First-principles data

With r²SCAN, we obtain for the Hf-N pair (Hf$_{Y}$–N$_{O}$) in cubic Y$_2$O$_3$ [No. 206] (lowest-energy structure taken separately for each charge) (remark: the supercell may bias an open shell's anisotropy; not checked against measurements) a slope of the formation energy with tensile biaxial strain in the (001) plane (charge +1, Fermi level at the valence band top, minimum over orientations) of 47 meV/%, a slope of the formation energy with tensile biaxial strain in the (001) plane (charge +1, Fermi level at the valence band top, maximum over orientations) of 54 meV/%, a slope of the formation energy with tensile strain under uniaxial stress along [110] (charge +1, Fermi level at the valence band top, minimum over orientations) of 0 meV/% and a slope of the formation energy with tensile strain under uniaxial stress along [110] (charge +1, Fermi level at the valence band top, maximum over orientations) of 37 meV/%.
Calculations on the Al-Ta pair (Al$_{Zr}$–Ta$_{Hf}$) in ordered Hf$_{0.5}$Zr$_{0.5}$O$_2$ [No. 7] (atomically ordered alloy, global-minimum geometry for each charge state q) with HSE06 (remark: the supercell may bias an open shell's anisotropy; not checked against measurements) yield a slope of the formation energy with tensile biaxial strain in the (001) plane (charge -1, Fermi level at the valence band top) of 129 meV/% and a slope of the formation energy with tensile strain under uniaxial stress along [100] (charge -1, Fermi level at the valence band top) of 46 meV/%.
Calculations on the Fe-H pair (Fe$_{Ga}$–H$_{i}$) in monoclinic Ga$_2$O$_3$ (lowest-energy structure taken separately for each charge) with HSE06 (remark: the supercell may bias an open shell's anisotropy; not checked against measurements) yield a slope of the formation energy with tensile biaxial strain in the (001) plane (charge 0) of -128 meV/% and a slope of the formation energy with tensile strain under uniaxial stress along [100] (charge 0) of -41 meV/%.
With r²SCAN, we obtain for Sn on Hf's site next to interstitial N in monoclinic HfO2 [P21/c] (in its lowest form at each charge) (remark: the supercell may bias an open shell's anisotropy; not checked against measurements) a slope of the formation energy with tensile biaxial strain in the (001) plane (charge 0) of -152 meV/% and a slope of the formation energy with tensile strain under uniaxial stress along [100] (charge 0) of 35 meV/%.
Calculations on the Cl-Nb pair (Cl$_{O}$–Nb$_{Zr}$) in m-ZrO$_2$ (lowest-energy structure taken separately for each charge) with HSE06 (remark: the supercell may bias an open shell's anisotropy; not checked against measurements) yield a slope of the formation energy with tensile biaxial strain in the (001) plane (charge -1, Fermi level at the valence band top) of -244 meV/% and a slope of the formation energy with tensile strain under uniaxial stress along [100] (charge -1, Fermi level at the valence band top) of -57 meV/%.
Calculations on B on Si's site next to Ti on Hf's site in HfSiO4 [I41/amd] (in its lowest form at each charge) with HSE06 (remark: the pair may not be bound; the supercell may bias an open shell's anisotropy; not checked against measurements) yield a slope of the formation energy with tensile biaxial strain in the (001) plane (charge -2, Fermi level at the valence band top) of 73 meV/%, a slope of the formation energy with tensile strain under uniaxial stress along [100] (charge -2, Fermi level at the valence band top, minimum over orientations) of 28 meV/% and a slope of the formation energy with tensile strain under uniaxial stress along [100] (charge -2, Fermi level at the valence band top, maximum over orientations) of 41 meV/%.
Calculations on Al-site Fe in rhombohedral LaAlO$_3$ (lowest-energy structure taken separately for each charge) with HSE06 (remark: rough, as the host's stress is far from linear; the supercell may bias an open shell's anisotropy; not checked against measurements) yield a slope of the formation energy with tensile biaxial strain in the (001) plane (charge -1, Fermi level at the valence band top) of -267 meV/% and a slope of the formation energy with tensile strain under uniaxial stress along [100] (charge -1, Fermi level at the valence band top) of -59 meV/%.
Calculations on the N-N pair (N$_{O}$–N$_{O}$) in MgO (lowest-energy structure taken separately for each charge) with DD-r2SCAN (remark: the supercell may bias an open shell's anisotropy; not checked against measurements) yield a slope of the formation energy with tensile biaxial strain in the (001) plane (charge -1, Fermi level at the valence band top, minimum over orientations) of -123 meV/%, a slope of the formation energy with tensile biaxial strain in the (001) plane (charge -1, Fermi level at the valence band top, maximum over orientations) of -92 meV/%, a slope of the formation energy with tensile strain under uniaxial stress along [110] (charge -1, Fermi level at the valence band top, minimum over orientations) of -92 meV/% and a slope of the formation energy with tensile strain under uniaxial stress along [110] (charge -1, Fermi level at the valence band top, maximum over orientations) of 6 meV/%.
With HSE06, we obtain for the La-Si pair (La$_{Al}$–Si$_{Al}$) in α-Al$_2$O$_3$ [No. 167] (lowest-energy structure taken separately for each charge) (remark: the pair may not be bound; the supercell may bias an open shell's anisotropy; not checked against measurements) a slope of the formation energy with tensile biaxial strain in the (001) plane (charge +2, Fermi level at the valence band top) of -319 meV/%, a slope of the formation energy with tensile strain under uniaxial stress along [100] (charge +2, Fermi level at the valence band top, minimum over orientations) of -144 meV/% and a slope of the formation energy with tensile strain under uniaxial stress along [100] (charge +2, Fermi level at the valence band top, maximum over orientations) of -89 meV/%.
With r²SCAN, we obtain for the F-Hf pair (F$_{O}$–Hf$_{La}$) in A-La$_2$O$_3$ (lowest-energy structure taken separately for each charge) (remark: the supercell may bias an open shell's anisotropy; unreliable, as a carrier is only weakly bound; not checked against measurements) a slope of the formation energy with tensile biaxial strain in the (001) plane (charge +1, Fermi level at the valence band top) of 66 meV/%, a slope of the formation energy with tensile strain under uniaxial stress along [100] (charge +1, Fermi level at the valence band top, minimum over orientations) of -39 meV/% and a slope of the formation energy with tensile strain under uniaxial stress along [100] (charge +1, Fermi level at the valence band top, maximum over orientations) of 44 meV/%.
With DD-r2SCAN, we obtain for the C-Mg pair (C$_{O}$–Mg$_{Si}$) in α-quartz SiO$_2$ (lowest-energy structure taken separately for each charge) (remark: the supercell may bias an open shell's anisotropy; depends on the cell's size; not checked against measurements) a slope of the formation energy with tensile biaxial strain in the (001) plane (charge -1, Fermi level at the valence band top) of 57 meV/%, a slope of the formation energy with tensile strain under uniaxial stress along [100] (charge -1, Fermi level at the valence band top, minimum over orientations) of -78 meV/% and a slope of the formation energy with tensile strain under uniaxial stress along [100] (charge -1, Fermi level at the valence band top, maximum over orientations) of 109 meV/%.
With HSE06, we obtain for the C-N pair (C$_{N}$–N$_{O}$) in sinoite (Si$_2$N$_2$O) (lowest-energy structure taken separately for each charge) (remark: the supercell may bias an open shell's anisotropy; not checked against measurements) a slope of the formation energy with tensile biaxial strain in the (001) plane (charge +1, Fermi level at the valence band top) of 133 meV/% and a slope of the formation energy with tensile strain under uniaxial stress along [100] (charge +1, Fermi level at the valence band top) of 132 meV/%.
With DD-r2SCAN, we obtain for the Cl-N pair (Cl$_{O}$–N$_{O}$) in cuprite (Cu$_2$O) (lowest-energy structure taken separately for each charge) (remark: the supercell may bias an open shell's anisotropy; not checked against measurements) a slope of the formation energy with tensile biaxial strain in the (001) plane (charge +1, Fermi level at the valence band top, minimum over orientations) of -41 meV/%, a slope of the formation energy with tensile biaxial strain in the (001) plane (charge +1, Fermi level at the valence band top, maximum over orientations) of 4 meV/%, a slope of the formation energy with tensile strain under uniaxial stress along [110] (charge +1, Fermi level at the valence band top, minimum over orientations) of -23 meV/% and a slope of the formation energy with tensile strain under uniaxial stress along [110] (charge +1, Fermi level at the valence band top, maximum over orientations) of 2 meV/%.
Calculations on the Al-N pair (Al$_{Sc}$–N$_{O}$) in bixbyite Sc$_2$O$_3$ (lowest-energy structure taken separately for each charge) with DD-r2SCAN (remark: the supercell may bias an open shell's anisotropy; not checked against measurements) yield a slope of the formation energy with tensile biaxial strain in the (001) plane (charge 0, minimum over orientations) of 57 meV/%, a slope of the formation energy with tensile biaxial strain in the (001) plane (charge 0, maximum over orientations) of 110 meV/%, a slope of the formation energy with tensile strain under uniaxial stress along [110] (charge 0, minimum over orientations) of 4 meV/% and a slope of the formation energy with tensile strain under uniaxial stress along [110] (charge 0, maximum over orientations) of 43 meV/%.
Calculations on Sn-site Co in rutile SnO$_2$ [No. 136] (lowest-energy structure taken separately for each charge) with DD-r2SCAN (remark: the supercell may bias an open shell's anisotropy; not checked against measurements) yield a slope of the formation energy with tensile biaxial strain in the (001) plane (charge -1, Fermi level at the valence band top) of 57 meV/% and a slope of the formation energy with tensile strain under uniaxial stress along [100] (charge -1, Fermi level at the valence band top) of 11 meV/%.